First-principles data

clean (110) surface of molybdenum, surface Mo atom (bonded to 10 Mo, and to Cl and Ta of the adsorbate; 0.1 Å above the adsorbate-free surface's top heavy atom; one of 4 alike) beside reacted TaCl5 (split into Cl3Ta (on Mo) and 2 × Cl (on Mo)), adsorbed at an areal density of 0.89/nm² / r2SCAN ΔSCF on r2SCAN+rVV10 geometries (remark: its lab check passed, but had no case like this; other products may be lower) / Fermi-referenced Mo 3d5/2 XPS binding energy calibrated to a single measured peak 227.77 eV / Mo 3d5/2 CLS relative to the substrate component -0.12 eV / initial-state contribution to the Mo 3d5/2 core-level shift relative to the substrate peak -0.08 eV / final-state component of the Mo 3d5/2 CLS (referenced to the substrate line) -0.04 eV